DFT results

Within r²SCAN+rVV10, CmHAt2 (P6_3/mmc, No. 194) is found to have an energy above the ground-state hull of 0.0 meV atom⁻¹, a density ρ of 9.48 g/cm³, a net magnetisation of 0.00 μB per formula unit and a formation enthalpy with spin-orbit coupling of -1.011 eV atom⁻¹.